First-principles data

gaseous GaMeF2, name: difluoro(methyl)gallium by ωB97M-V without VV10//ωB97X-D3(BJ) -> dipole moment 3.68 D
180° wall with an (110) wall plane in the polar o-phase (Pca2_1) of HfO2, with the tetragonal pattern reversed and the polar layers in register by HSE06 on r2SCAN+rVV10 geometries (remark: not checked against measurements) -> wall energy 205.8 mJ/m²
substrate-free ZrO2 film 4 cation layers thick, cut parallel to the (-101) plane of the monoclinic P21/c crystal, nothing adsorbed on either face by PBEsol on r2SCAN+rVV10 geometries (remark: not checked against measurements; the film left that phase as it relaxed, and what it became depends on the search) -> excess energy per surface area (mean of both faces, relative to the crystal) 1.249 J/m², energy relative to the bulk monoclinic (P21/c) phase 689.3 meV per cation, magnitude of the difference between its faces' vacuum levels 0.00 eV
ZrN [Fm-3m], free-standing 0.4 nm thick (111) film, 3 atomic layers, both faces Zr-terminated by RPBE on rescaled r2SCAN geometries (remark: this method missed its lab check on elements' work functions) -> work function 4.21 eV
O vacancy in the interfacial region of orthorhombic Hf0.5Zr0.5O2(100) on amorphous SiO2, site 5.7 Å inside orthorhombic Hf0.5Zr0.5O2, counted from interface 2, coordinated to 2 Hf and 1 Zr by HSE (remark: one site in one model; this method missed its lab check) -> isotropic Hf-177 hyperfine coupling of the atom with the most spin (charge state +1) 155.5 MHz
bare Mo(110), reaction MoOF4 → MoOF3* + F* at a full inhibitor layer of acetylacetone (enol) (bound by Hacac → C5H7O2* + ½ H2; 3.3 per nm²), 1.54 nm² cell, gas at 10 Pa by transition-state theory on rev-vdW-DF2//r2SCAN+rVV10 (remark: not checked against measurements; each molecule is taken to wait as the bound ion; from a constrained structure, not a true saddle; other bonds change too; the adsorbed precursor is ionized, so this holds only at about one per cell; the product can fall back, so it assumes a further step that takes 1 s; the top may be a constrained point on the way into the layer; with estimated vibrations) -> log10 of the net rate per site in s⁻¹, ignoring competing reactions (250 °C) -9.4, log10 of the net rate per site in s⁻¹, ignoring competing reactions (400 °C) -10.2, log10 of the net rate per site in s⁻¹, ignoring competing reactions (550 °C) -10.8
the reaction SiH3* → SiH2* + H* on Si-terminated TaSi2(10-12) by harmonic transition-state theory on rev-vdW-DF2 (remark: this method missed its lab check on barriers) -> log10 of the forward rate constant in s⁻¹ (200 °C) 11.9, log10 of the forward rate constant in s⁻¹ (300 °C) 12.1, log10 of the forward rate constant in s⁻¹ (400 °C) 12.2, log10 of the backward rate constant in s⁻¹ (300 °C, per site at unit coverages) 9.0
RuB [P-6m2] by RPBE//rev-vdW-DF2 (remark: not checked against measurements) -> harmonic enthalpy of formation at 298 K -0.338 eV/atom
stack of SiO2 on Si3N4, interface index 2 by HISS (remark: one small model of the interface; the same calculation in HSE06 missed its lab check) -> valence band offset (VBM of amorphous Si3N4 less that of amorphous SiO2) 2.54 eV, conduction band offset (CBM of amorphous SiO2 less that of amorphous Si3N4) 0.73 eV
otherwise H-covered Si(001)-(2×1) with SB steps (rebonded), reaction BH2* + H* → BH* + H2(g) (elimination from an adsorbed fragment; the group's H leaves with the other site's H) at two neighbouring rebonded atoms at a step's foot (Si-BH2 and Si-H), periodic surface cell, 4.73 nm² by rev-vdW-DF2//r2SCAN+rVV10 (remark: not checked against measurements; a state with two lone dangling bonds may have a lower, spin-polarized form; other bonds change too; the initial surface has a lower form; the path's product lies well above the lowest; the surface rearranged as it relaxed) -> reaction energy (to the separated products) 1.56 eV
isolated system of one neutral scandium atom and one neutral zinc atom, lowest-energy state found, separate α and β spatial orbitals by scalar-relativistic MP2 (remark: unlike r2SCAN's) -> net number of unpaired spins (0.45 Å apart) 1, net number of unpaired spins (1.3 Å apart) 1, net number of unpaired spins (1.4 Å apart) 1, net number of unpaired spins (2.4 Å apart) 1, net number of unpaired spins (2.6 Å apart) 1
a-In–Ga–Zn–O with cation ratio In:Ga:Zn = 3:1:2, O atom (bonded to 3 In and 1 Zn at 2.04 to 2.19 Å), undefected host, quenched structure no. 7 by LAK on r2SCAN geometries (remark: such values missed their lab check; a learned potential made the glass) -> quadrupole coupling C_Q of ¹⁷O -1.51 MHz